Computed values

PbSnS2 (R-3m), +1.5% biaxial strain in the (11-20) plane, other dimensions held by LDA → energy relative to the unstrained cell 4.904 meV/atom, mean in-plane stress, positive in tension 2.134 GPa